Calculations on rhombohedral NaRhTe2 [R-3m, rhombohedral] with LAK yield an E_f of -0.64 eV/atom.

With RPA@r2SCAN, we obtain for tetragonal MgCrO2 [P4/mmm, tetragonal] (remark: not the ground state) an E_f of -2.24 eV/atom.

With r2SCAN meta-GGA, we obtain for orthorhombic Si3Al5 [Cmmm, orthorhombic] an E_f of 0.22 eV/atom.

With DFT-LDA, we obtain for Sr2CN2ClBr [Cm] an E_f of -1.74 eV/atom.

Calculations on tetragonal Hf2Pt3 [I4/mmm, tetragonal] with SCAN+rVV10 yield an E_f of -1.33 eV/atom.

With GGA-PBEsol, we obtain for RbBa2TaO5 [Immm] an E_f of -2.78 eV/atom.

Calculations on orthorhombic LaIn [Cmcm, orthorhombic] with DFT-LDA (remark: doubtful: it includes the strain energy of another functional's geometry) yield an E_f of -0.45 eV/atom.

With BEEF-vdW, we obtain for cubic Sc3SiC [Pm-3m, cubic] an E_f of -0.70 eV/atom.

With BEEF-vdW, we obtain for WSnPtS6 [Cm] an E_f of -0.38 eV/atom.

With rev-vdW-DF2, we obtain for hexagonal Ca2Rh6GaSnGe2 [P-6m2, hexagonal] an E_f of -0.61 eV/atom.

With r2SCAN meta-GGA, we obtain for rhombohedral vanadium(III) sulfide [R-3c, rhombohedral] an E_f of -1.08 eV/atom.

With GGA-PBEsol, we obtain for hexagonal Ta2VN3 [P-62c, hexagonal] an E_f of -1.25 eV/atom.

With GGA-PBEsol, we obtain for orthorhombic Mg2CdO3 [Immm, orthorhombic] an E_f of -2.13 eV/atom.

With RPA@r2SCAN, we obtain for LiBa2CuO4 [P4/mmm] an E_f of -2.03 eV/atom.

With r2SCAN meta-GGA, we obtain for tetragonal TaRuNiAl [P4mm, tetragonal] an E_f of -0.48 eV/atom.

With PET-OMAD-S (machine-learned potential), we obtain for orthorhombic AgInSn [Ima2, orthorhombic] an E_f of -0.05 eV/atom.

With GGA-PBEsol, we obtain for monoclinic InGa2AlP2As2 [Cm, monoclinic] an E_f of -0.34 eV/atom.

With PET-OMat-S (machine-learned potential), we obtain for rhombohedral InTi2C [R3m, rhombohedral] an E_f of -0.69 eV/atom.

With DFT-LDA, we obtain for orthorhombic Ni4ZnCuAl2 [Cmmm, orthorhombic] (remark: doubtful: it includes the strain energy of another functional's geometry) an E_f of -0.46 eV/atom.

Calculations on SrAg3Si2 [P6/mmm] with HSE06 hybrid DFT (remark: doubtful: it includes the strain energy of another functional's geometry) yield an E_f of 0.01 eV/atom.

Calculations on tetragonal LiAgZnGeTe4 [I-4, tetragonal] with MACE-MPA-0 (machine-learned potential) yield an E_f of -0.36 eV/atom.

Calculations on rhombohedral PbAl2HfSe6 [R-3, rhombohedral] with LAK yield an E_f of -0.96 eV/atom.

Calculations on kesterite copper cadmium germanium sulfide with r2SCAN meta-GGA yield an E_f of -0.53 eV/atom.

With PET-MAD-S 1.6 (machine-learned potential), we obtain for orthorhombic Hf2MoN3 [Immm, orthorhombic] an E_f of -1.41 eV/atom.

With WC, we obtain for hexagonal Fe3PbSn2 [P6/mmm, hexagonal] (remark: not the ground state) an E_f of 0.16 eV/atom.

Calculations on tetragonal Hf4CuZn [P4/mmm, tetragonal] with r2SCAN+SOC yield an E_f of -0.18 eV/atom.

With r2SCAN meta-GGA, we obtain for rhombohedral CsRb2PF6 [R3, rhombohedral] an E_f of -2.65 eV/atom.

Calculations on orthorhombic BeHgZnSe3 [Imm2, orthorhombic] with r2SCAN meta-GGA yield an E_f of -0.63 eV/atom.

With r2SCAN meta-GGA, we obtain for Mg3ZnSe4 [P-43m] an E_f of -1.30 eV/atom.

With HSE06 hybrid DFT, we obtain for In2Ga2AsBi3 [Pmm2] an E_f of -0.09 eV/atom.

With MACE-MPA-0 (machine-learned potential), we obtain for tetragonal EuRhGa [P4/nmm, tetragonal] an E_f of -0.72 eV/atom.

With optB88-vdW, we obtain for rhombohedral In4AlAs4Sb [R3m, rhombohedral] (remark: doubtful: it includes the strain energy of another functional's geometry) an E_f of -0.21 eV/atom.